Simulation summary

Task: estimate the DFT (r2SCAN) result for Sr2Rh4SnSb3 in P-4m2.
Answer: d_NN(Rh–Sb) 2.62 Å, d_NN(Rh–Sn) 2.65 Å and d_NN(Sr–Sb) 3.45 Å

Q: What does DFT (r2SCAN) give for ScAgGa in P-6m2?
A: The d_NN(Ag–Ga) is 2.59 Å and the d_NN(Sc–Ag) is 3.03 Å.